amorphous In-Ga-Zn-O (In:Ga:Zn = 1:1:2), O atom (bonded to 2 In and 1 Zn; 3.43 Å from the defect) at an O vacancy (charge 0; the missing O was bonded to 2 In and 2 Zn; nearest metals Zn at 1.6 Å, In at 1.9 Å, In at 2.4 Å, Zn at 2.6 Å and Ga at 3.3 Å) by r2SCAN (remark: such values missed their lab check; a learned potential made the glass) → quadrupole coupling C_Q of ¹⁷O 4.03 MHz, field-gradient asymmetry η 0.78
sinoite (Si2N2O), Cr(Si), charge 0, spin 1, about C1 symmetry, nucleus: Si with 1 O at 1.62 Å and 3 N at 1.72 Å, 3.06 Å from the atom with the most spin by PBEsol on HSE06 geometries → net spin on the atom (in its Voronoi cell) 0.010 electrons